| Formula | Space group | Functional | Result |
|---|---|---|---|
| YPt2Zn3 | No. 71 | r2SCAN | permittivity at 633 nm (ε1) -7.9; permittivity at 633 nm (ε2) 15 |
| PbPuO4 | No. 57 | r2SCAN | magnetisation 0.26 T |
| Mg2Pd5In | No. 55 | r2SCAN | mean Bader charge (Mg) 1.61 e; mean Bader charge (Pd) -0.75 e; mean Bader charge (In) 0.52 e |
| WNi6Pt2 | P-1 | r2SCAN | resistivity times mean free path along worst axis 16.9 ×10⁻¹⁶ Ω m²; spin polarisation of current 20 % |
| Mg2Pd3Ag3 | No. 47 | r2SCAN | nearest neighbours (Mg–Pd) 2.72 Å; nearest neighbours (Pd–Ag) 2.77 Å; nearest neighbours (Ag–Ag) 2.80 Å |
| LaYPdAu | Amm2 | r2SCAN | calculated band gap 0.00 eV |
| Li3PmSc2S6 | No. 12 | r2SCAN shifted to the HSE06 gap | refractive index at 589 nm (perpendicular to the ab plane) 2.46; refractive index at 589 nm (along b) 2.63; refractive index at 589 nm (along a) 2.63 |
| La3Ni2In3 | No. 189 | r2SCAN | mean Bader basin volume (La) 23.3 Å³; mean Bader basin volume (Ni) 21.1 Å³; mean Bader basin volume (In) 29.5 Å³ |
| CsSnF5 | No. 123 | HSE06 | calculated least direct gap 7.08 eV; calculated band gap with spin-orbit coupling 7.08 eV; calculated least direct gap with spin-orbit coupling 7.08 eV |
| Pb2VO(AsO4)2 | No. 14 | r2SCAN+U | effective density of valence states at 300 K 9.2e+19 per cm³; distance to the next valence band of its spin 0.00 eV; distance to the valence top of the other spin 0.78 eV |
| C10H9NO4 | No. 2 | r2SCAN+rVV10 | formation energy -0.23 eV/atom |
| V2Co3Pt | No. 65 | r2SCAN | volume 12.2 Å³/atom |
| Ca2MnIr2 | No. 71 | r2SCAN | site moments (Ir) 0.19 μB |
| Sc6NpO12 | No. 148 | r2SCAN+U | mean Bader basin volume (Sc) 8.6 Å³; mean Bader basin volume (Np) 13.8 Å³; mean Bader basin volume (O) 13.3 Å³ |
| NaLiScF5 | No. 15 | r2SCAN | mean Bader basin volume (Na) 9.4 Å³; mean Bader basin volume (Li) 2.9 Å³; mean Bader basin volume (Sc) 8.1 Å³; mean Bader basin volume (F) 16.9 Å³ |
| SrCaCu2Ga2 | No. 164 | r2SCAN | colour CIELAB (L*) 86; colour CIELAB (a*) 2; colour CIELAB (b*) 3; colour CIELAB (C*) 4 |